- TaVNi₆ (No. 25), (010)-plane biaxial strain: +1.2%: r2SCAN lattice constant a 4.189 angstrom, b lattice parameter 4.969 angstrom, lattice constant c 4.480 angstrom, ρ 10.40 g/cm^3, average nearest-neighbor distance 2.451 angstrom, shortest Ni nearest-neighbour distance 2.413 angstrom
- U2CoS5 (C2/c): PBEsol+SOC (remark: doubtful) theoretical band gap 0.00 eV
- V₅CrFe₄ (No. 123): rVV10 volume per atom 12.1 Å³/atom
- KGaOSe (No. 25): r2SCAN+D4 theoretical band gap 0.00 eV
- C₇Br₅N (No. 7): rVV10 E_form 0.17 eV/atom
- SiP₂O₆F₂ (No. 147), (0001) plane strained biaxially by +1.5%, remaining dimensions unchanged: HLE16 (remark: doubtful) directional harmonic mean hole mass ⟨1/mh*⟩⁻¹ 3.339 mₑ
- MgRu₄Ga₃ (No. 166): PET-OMat-S (machine-learned potential) volume per atom 14.2 Å³/atom
- Rh3Pt (I4/mmm): r2SCAN D(E) averaged from about 0.2 eV below to about 0.2 eV above EF 1.404 states/eV per atom